First-principles data

low quartz (SiO<sub>2</sub>), As<sub>Si</sub>-Al<sub>Si</sub> pair, charge -1, spin 1/2, about C1 symmetry, nucleus: O with 2 Si at 1.62 Å, 4.19 Å from the atom with the most spin; HSE06 hybrid DFT (remark: this charge is never the stable one); spin-up minus spin-down p occupation in the atom's PAW sphere 0.011 electrons
monoclinic HfO2 in P21/c, Al on Hf's site, charge +1, spin 1, about C1 symmetry, nucleus: O with 1 Al at 2.10 Å and 2 Hf at 2.25 to 2.36 Å, with the most spin; HSE06 hybrid DFT (remark: a lower, rearranged state exists); spin-up minus spin-down p occupation in the atom's PAW sphere 0.717 electrons